Calculated properties

## low-density amorphous InGaZnO4 (5.24 g/cm³) containing one interstitial O2 molecule, at a void-edge site hosting molecular O2 (S = 1) at q = 0, neither O coordinated to a metal
HSE06 hybrid DFT results
remark: a learned potential made the glass; not checked against measurements, and a related check on crystals missed; one site in one model
transition level (2−/0) below Ec: 0.34 eV
acceptor level (1−/0) below Ec: 0.40 eV
double acceptor level (2−/1−) below Ec: 0.27 eV

## H_i defect in amorphous In-Ga-Zn oxide, cation ratio In:Ga:Zn = 5:1:3, N = 168 atoms, sample 4
HISS results
remark: a learned potential made the glass; not checked against measurements
(+1/-1) CTL below the CBM (minimum-energy site for each charge, hydridic H only at -1): -0.83 eV
thermodynamic (+1/-1) level measured downwards from the conduction band minimum, with the site optimized separately for each charge state: -0.60 eV

## interstitial O in amorphous In-Zn oxide (In:Zn = 5:1), at a site where it rests at charge 0 as a peroxide ion, with O bonded to In at 2.19 Å, In at 2.20 Å, In at 2.64 Å, and O bonded to In at 2.13 Å, In at 2.29 Å
HSE06 (relaxed in HSE06) results
remark: a learned potential made the glass; not checked against measurements, and a related check on crystals missed; the RPA puts such levels lower in energy; one site in one model; includes a lasting rearrangement of the glass
transition level (2−/0) below Ec: 0.28 eV

## V_O in a-In-Ga-Zn-O (In:Ga:Zn = 2:1:2), N = 161 atoms, sample 4
HSE06 hybrid DFT results
remark: a learned potential made the glass; not checked against measurements; the RPA puts such levels lower in energy; corrected for the glass's own relaxation
thermodynamic (+2/0) level measured downwards from the conduction band minimum, with the site optimized separately for each charge state: -0.25 eV